Calculated properties

PET-MAD-S 1.6 (machine-learned potential) predicts that MgLu3Rh3Zn2 in Amm2, no. 38 has a GH of 31.94 GPa, a Young's modulus (Voigt–Reuss–Hill average) of 86.93 GPa, a Voigt-Reuss-Hill Poisson ratio ν_VRH of 0.361, a speed of sound (longitudinal, polycrystalline) of 3.835 km s⁻¹, a polycrystalline shear wave velocity of 1.790 km s⁻¹ and a Debye temperature from elastic wave velocities of 227.7 K.
MACE-MPA-0 (machine-learned potential) predicts that ScHf3C2S2 in P3m1 has a GH of 109.8 GPa, a Young's modulus (Voigt–Reuss–Hill average) of 268.9 GPa, an elastic modulus C11 of 334.2 GPa, an elastic modulus C12 of 100.5 GPa, an elastic modulus C13 of 80.75 GPa and an elastic modulus C33 of 278.4 GPa.